DFT results

| Formula | System | Functional | Remark | Initial-state O 1s binding-energy shift (relative to its element's mean in the defect-free film) [eV] | Initial-state O 1s binding-energy shift (relative to the same atom without the defect) [eV] |
|---|---|---|---|---|---|
| amorphous InZnO_x (In/Zn = 1/5) | O atom (bonded to 1 In and 3 Zn; 3.39 Å from the defect) at interstitial H (charge -1; as H on metal; nearest metals Zn at 1.7 Å, Zn at 1.7 Å, Zn at 2.6 Å, In at 2.6 Å and In at 3.3 Å) | r²SCAN | not checked against measurements; a learned potential made the glass; usually not the lowest form at this charge; without the cell's charged background, about 0.2 eV higher per unit of positive charge; with the core hole its sign may differ | 0.55 | 0.19 |
| amorphous In-Ga-Zn oxide (In:Ga:Zn = 1:1:2) | O atom (bonded to 1 Ga and 3 Zn; 3.69 Å from the defect) at an O vacancy holding two H (charge 0; as two H on metals; the missing O was bonded to 1 Ga and 2 Zn; nearest metals Ga at 1.9 Å, Zn at 1.9 Å, Zn at 2.1 Å, Zn at 3.1 Å and Ga at 3.3 Å) | r²SCAN | not checked against measurements; a learned potential made the glass; with the core hole its sign may differ | 0.14 | -0.03 |
| amorphous In-Ga oxide (In:Ga = 1:5) | O atom (bonded to 3 Ga; 2.94 Å from the defect) at an O vacancy (charge 0; the missing O was bonded to 1 In and 2 Ga; nearest metals Ga at 1.6 Å, Ga at 2.1 Å, In at 2.2 Å, Ga at 3.0 Å and Ga at 3.3 Å) | r²SCAN | not checked against measurements; a learned potential made the glass; with the core hole its sign may differ | 0.15 | 0.08 |
| amorphous GaZnO_x (Ga/Zn = 2/1) | O atom (bonded to 3 Ga; to 4 Ga without the defect; 2.71 Å from the defect) at an O vacancy holding two H (charge 0; as two H on metals; the missing O was bonded to 2 Ga and 1 Zn; nearest metals Ga at 2.0 Å, Zn at 2.0 Å, Ga at 2.3 Å, Ga at 3.2 Å and Ga at 3.2 Å) | r²SCAN | not checked against measurements; a learned potential made the glass; with the core hole its sign may differ | 0.27 | 0.05 |
| amorphous InGaO_x (In/Ga = 1/2) | O atom (bonded to 2 In and 1 Ga; 3.78 Å from the defect) at interstitial H (charge -1; as a hydroxyl; nearest metals Ga at 2.5 Å, Ga at 2.6 Å, In at 2.6 Å, Ga at 2.8 Å and In at 2.8 Å) | r²SCAN | not checked against measurements; a learned potential made the glass; metals trap two of the electrons, and in HSE06 such forms are almost never as stable as charge +1; includes a lasting rearrangement of the glass; without the cell's charged background, about 0.2 eV higher per unit of positive charge; with the core hole its sign may differ | -0.26 | -0.12 |
| amorphous Ga2O3 | O atom (bonded to 3 Ga; 2.38 Å from the defect) at interstitial H (charge -1; as H on metal; nearest metals Ga at 1.7 Å, Ga at 1.9 Å, Ga at 2.8 Å, Ga at 3.2 Å and Ga at 3.3 Å) | r²SCAN | not checked against measurements; a learned potential made the glass; usually not the lowest form at this charge; without the cell's charged background, about 0.2 eV higher per unit of positive charge; with the core hole its sign may differ | 0.18 | -0.32 |
| amorphous InGaZnO_x (In/Ga/Zn molar ratio 2/3/1) | O atom (bonded to 1 In and 2 Ga; 3.34 Å from the defect) at interstitial H (charge -1; as H on metal; nearest metals In at 1.7 Å, Zn at 2.7 Å, Zn at 2.9 Å, Ga at 3.3 Å and Ga at 3.8 Å) | r²SCAN | not checked against measurements; a learned potential made the glass; usually not the lowest form at this charge; includes a lasting rearrangement of the glass; without the cell's charged background, about 0.2 eV higher per unit of positive charge; with the core hole its sign may differ | -0.41 | 0.20 |
| amorphous InGaZnO_x (In/Ga/Zn molar ratio 3/2/1) | O atom (bonded to 3 In and 1 Ga; 2.82 Å from the defect) at an O vacancy (charge +2; the missing O was bonded to 4 In; nearest metals In at 2.3 Å, In at 2.4 Å, In at 2.6 Å, In at 2.7 Å and Ga at 3.3 Å) | r²SCAN | not checked against measurements; a learned potential made the glass; the structure isn't a minimum in HSE06; without the cell's charged background, about 0.2 eV higher per unit of positive charge; with the core hole its sign may differ | 0.53 | 0.25 |
| amorphous InGaZnO_x (In/Ga/Zn molar ratio 1/4/1) | O atom (bonded to 3 Ga; 1.93 Å from the defect) at an O vacancy holding two H (charge +2; as one H on metal and a hydroxyl; the missing O was bonded to 2 Ga and 1 Zn; nearest metals Ga at 1.8 Å, Ga at 1.9 Å, Zn at 2.6 Å, Ga at 2.9 Å and Ga at 3.7 Å) | r²SCAN | not checked against measurements; a learned potential made the glass; without the cell's charged background, about 0.2 eV higher per unit of positive charge; with the core hole its sign may differ | 0.36 | 0.49 |
| amorphous In-Ga-Zn oxide (In:Ga:Zn = 1:3:6) | O atom (bonded to 2 Ga and 1 Zn; 3.41 Å from the defect) at an O vacancy (charge 0; the missing O was bonded to 1 Ga and 3 Zn; nearest metals Zn at 1.4 Å, Ga at 1.6 Å, Zn at 2.4 Å, Zn at 2.6 Å and Zn at 3.3 Å) | r²SCAN | not checked against measurements; a learned potential made the glass; includes a lasting rearrangement of the glass; with the core hole its sign may differ | 0.18 | -0.13 |
| amorphous InZnO_x (In/Zn = 5/1) | O atom (bonded to 4 In; 3.12 Å from the defect) at interstitial H (charge -1; as a hydroxyl; nearest metals Zn at 2.4 Å, In at 2.6 Å, In at 2.9 Å, In at 3.0 Å and In at 3.0 Å) | r²SCAN | not checked against measurements; a learned potential made the glass; the structure isn't a minimum in HSE06; it may ionize in a larger cell; metals trap two of the electrons, and in HSE06 such forms are almost never as stable as charge +1; includes a lasting rearrangement of the glass; without the cell's charged background, about 0.2 eV higher per unit of positive charge; with the core hole its sign may differ | -0.20 | -0.20 |
| amorphous InGaZnO_x (In/Ga/Zn molar ratio 4/2/3) | O atom (bonded to 3 Ga; to 3 Ga and 1 Zn without the defect; 3.80 Å from the defect) at interstitial H (charge -1; as a hydroxyl; nearest metals Zn at 2.4 Å, In at 2.7 Å, In at 2.8 Å, In at 2.8 Å and Ga at 3.4 Å) | r²SCAN | not checked against measurements; a learned potential made the glass; it may ionize in a larger cell; metals trap two of the electrons, and in HSE06 such forms are almost never as stable as charge +1; includes a lasting rearrangement of the glass; without the cell's charged background, about 0.2 eV higher per unit of positive charge; with the core hole its sign may differ | 0.59 | 0.36 |
| amorphous GaZnO_x (Ga/Zn = 1/2) | O atom (bonded to 1 Ga and 2 Zn; 3.70 Å from the defect) at interstitial H (charge -1; as H on metal; nearest metals Zn at 1.6 Å, Ga at 2.9 Å, Zn at 3.0 Å, Zn at 3.2 Å and Ga at 3.4 Å) | r²SCAN | not checked against measurements; a learned potential made the glass; usually not the lowest form at this charge; without the cell's charged background, about 0.2 eV higher per unit of positive charge; with the core hole its sign may differ | 0.24 | -0.12 |
| amorphous InZnO_x (In/Zn = 1/3) | O atom (bonded to 1 In and 3 Zn; 3.48 Å from the defect) at an O vacancy with one H 3.9 Å away (charge -1; as H on metal; the missing O was bonded to 1 In and 3 Zn; the metals nearest to the vacant site are Zn at 1.5 Å, Zn at 1.7 Å, Zn at 1.8 Å, Zn at 2.6 Å and Zn at 2.9 Å) | r²SCAN | not checked against measurements; a learned potential made the glass; metals trap two of the electrons, and in HSE06 such forms are almost never as stable as charge +1; without the cell's charged background, about 0.2 eV higher per unit of positive charge; with the core hole its sign may differ | 0.07 | -0.04 |
| amorphous In-Zn oxide (In:Zn = 1:2) | O atom (bonded to 1 In and 3 Zn; 3.04 Å from the defect) at interstitial H (charge +1; as a hydroxyl; nearest metals Zn at 2.4 Å, Zn at 2.5 Å, Zn at 2.6 Å, In at 2.7 Å and Zn at 3.0 Å) | r²SCAN | not checked against measurements; a learned potential made the glass; without the cell's charged background, about 0.2 eV higher per unit of positive charge; with the core hole its sign may differ | 0.41 | 0.21 |
| amorphous In-Ga-Zn oxide (In:Ga:Zn = 2:1:2) | O atom (bonded to 2 In and 1 Zn; to 3 In and 1 Zn without the defect; 2.54 Å from the defect) at an O vacancy holding one H (charge +1; as H on metal; the missing O was bonded to 1 In and 3 Zn; nearest metals Zn at 1.9 Å, Zn at 2.3 Å, Zn at 2.5 Å, In at 2.8 Å and Zn at 3.8 Å) | r²SCAN | not checked against measurements; a learned potential made the glass; without the cell's charged background, about 0.2 eV higher per unit of positive charge; with the core hole its sign may differ | 0.05 | -0.09 |